formula; space group; system; method; result
B1 argentous fluoride; -; (001) slab, film thickness 9.8 Å; DFT-r2SCAN; EA 6.03 eV
trigonal P2Pt2SrY; P-3m1; -; PBEsol+D3(BJ)-ATM; electronic DOS in a window of about ±0.4 eV centered on the Fermi energy 0.347 states/eV per atom
rhombohedral Ag2BiHg6O12Sb; R-3; -; SCAN+rVV10; effective mass of electrons 0.69 mₑ
CoCuInBi; Pmn21; -; PBEsol+DMFT; "long-time d-shell moment in the paramagnet (maximum over sites) 0.409 μB; largest instantaneous d-shell magnetic moment 1.440 μB; quasiparticle mass renormalisation 1.579"